r2SCAN ΔSCF on r2SCAN+rVV10 geometries run on Mo(110), with half a layer of O in threefold hollows (2×1), surface Mo atom (bonded to O and 10 Mo, and to N of the adsorbate; 0.9 Å below the adsorbate-free surface's top heavy atom; one of 2 alike) beside reacted Hf(NEtMe)4 (split into C9H24HfN3 (on Mo and O) and C3H8N (on Mo)), coverage 0.55 per nm² (remark: its lab check passed, but had no case like this; other products may be lower) finished: Mo 3d5/2 core-level binding energy (CLBE, Fermi-level reference, aligned to one measured peak) = 227.99 eV, XPS chemical shift of Mo 3d5/2 from the substrate component = 0.10 eV, Mo 3d5/2 initial-state shift vs. the substrate line = 0.27 eV, final-state component of the Mo 3d5/2 CLS (referenced to the substrate line) = -0.17 eV